{"compound": "Au1 K1 N4 O12", "space_group": "P2_1/c", "method": "DFT-HSE06", "theoretical least direct gap [eV]": 3.90, "theoretical band gap with spin-orbit coupling [eV]": 3.93, "theoretical least direct gap with spin-orbit coupling [eV]": 3.94}
{"compound": "Cr1 F5 K2", "space_group": "C2/c", "method": "DFT-HSE06", "theoretical least direct gap [eV]": 5.30}
{"compound": "PtCrPaO6", "space_group": "P-31c", "method": "DFT-HSE06", "theoretical least direct gap [eV]": 3.35, "theoretical band gap with spin-orbit coupling [eV]": 3.28}
{"compound": "Ca2 O8 W3", "space_group": "Cm", "method": "DFT-HSE06", "theoretical least direct gap [eV]": 2.29, "theoretical band gap with spin-orbit coupling [eV]": 1.96}
{"compound": "Au2 Cs1 Rb1 Te4 Zr1", "space_group": "P2", "method": "DFT-HSE06", "theoretical least direct gap [eV]": 2.11, "theoretical band gap with spin-orbit coupling [eV]": 1.82, "theoretical least direct gap with spin-orbit coupling [eV]": 2.05}
{"compound": "Cr1 K1 Te3 Zn1", "space_group": "P2_1/m", "method": "DFT-HSE06", "theoretical least direct gap [eV]": 1.02, "theoretical band gap with spin-orbit coupling [eV]": 0.61}
{"compound": "Cs1 Mg1 Nd1 Te3", "space_group": "Cmcm", "method": "DFT-HSE06", "remark": "4f levels left out", "theoretical least direct gap [eV]": 2.41, "theoretical band gap with spin-orbit coupling [eV]": 2.04, "theoretical least direct gap with spin-orbit coupling [eV]": 2.17}
{"compound": "CaMn2Bi2", "space_group": "P21/m", "method": "DFT-HSE06", "theoretical least direct gap [eV]": 0.57}
{"compound": "C8H18Cu3N12O6S2", "space_group": "P-1", "method": "DFT-HSE06", "theoretical least direct gap [eV]": 3.21}
{"compound": "F7 K1 Ti2", "space_group": "P2/m", "method": "DFT-HSE06", "theoretical least direct gap [eV]": 3.13}
{"compound": "Ag2 H3 N11", "space_group": "P2_1/c", "method": "DFT-r2SCAN", "theoretical least direct gap [eV]": 3.43}
{"compound": "Ba1 Pd1 Te1", "space_group": "P-6m2", "method": "DFT-HSE06", "theoretical least direct gap [eV]": 0.79, "theoretical band gap with spin-orbit coupling [eV]": 0.51, "theoretical least direct gap with spin-orbit coupling [eV]": 0.70}